Calculated properties

alpha-Al2O3 (R-3c), C on Al's site next to C on O's site, charge 0, spin 1/2, about C1 symmetry by HSE06 hybrid DFT => total spin-up minus spin-down population of the Al atoms 0.09 electrons, total spin-up minus spin-down population of the C atoms 0.70 electrons, total spin-up minus spin-down population of the O atoms 0.21 electrons
wurtzite AlN, Li substituting for Al (LiAl), q = -1, S = 1/2, approximately C_3v symmetry by HSE06 hybrid DFT => total spin-up minus spin-down population of the Al atoms 0.00 electrons, total spin-up minus spin-down population of the Li atoms 0.02 electrons, total spin-up minus spin-down population of the N atoms 0.98 electrons
hexagonal La$_{2}$O$_{3}$, Al–Y complex (AlLa–YLa), defect charge +1, electron spin 1/2, point symmetry ~C1 by HSE06 hybrid DFT (remark: a lower, rearranged state exists) => total spin-up minus spin-down population of the Al atoms 0.00 electrons, total spin-up minus spin-down population of the La atoms -0.01 electrons, total spin-up minus spin-down population of the O atoms 1.02 electrons, total spin-up minus spin-down population of the Y atoms -0.01 electrons